r2SCAN run on monoclinic HfO2 in P21/c, W on Hf's site, charge +2 (remark: such values missed their lab check, which had only other elements; the frozen core may make Hf's shifts 10 to 20% too large) finished: Hf 4f binding energy shift relative to defect-free bulk in the initial-state approximation (single atom 3.3 Å from the defect centre) = 0.52 eV, initial-state chemical shift of the Hf 4f binding energy with respect to the defect-free host, averaged over 2 atoms located 3.4 Å from the center of the defect = 0.48 eV, initial-state chemical shift of the Hf 4f binding energy with respect to the defect-free host, averaged over 3 atoms located 3.5 Å from the center of the defect = 0.37 eV, Hf 4f binding energy shift relative to defect-free bulk in the initial-state approximation (single atom 3.6 Å from the defect centre) = 0.40 eV, Hf 4f binding energy shift relative to defect-free bulk in the initial-state approximation (single atom 3.9 Å from the defect centre) = 0.55 eV
r2SCAN run on HfZrO4 in Pc, Si on Hf's site next to a vacancy of O, polar orthorhombic phase, Hf and Zr in alternate (001) planes, charge 0, on the O site with 2 Hf at 2.04 to 2.13 Å and 1 Zr at 2.17 Å (remark: such values missed their lab check, which had only other elements; the frozen core may make Hf's shifts 10 to 20% too large) finished: Hf 4f binding energy shift relative to defect-free bulk in the initial-state approximation (single atom 2.9 Å from the defect centre) = 0.15 eV